First-principles data

Q: What does transition-state theory on r2SCAN+rVV10 (no better than guessing on published processes) give for the initial uptake of RuO4 after the inhibitor (dimethylamino)trimethylsilane (100 Pa; a layer with a one-molecule gap in each cell wherever it stays) on bare TiN(100) vs. amorphous SiO2 (4.1 OH nm⁻²) (P_prec = 10 Pa) (remark: this method missed its lab check on sticking probabilities; first steps on ideal surfaces, not a film's selectivity; one patch of a glass that a learned potential made; the slab has a lower form; this approach missed its lab check on selectivity; uptake on SiO2 may be too high; uptake on TiN(100) may be too high)?
A: The log10(rate on TiN(100) / rate on SiO2) at 150 °C is 13.8 and the log10(rate on TiN(100) / rate on SiO2) at 250 °C is 11.9.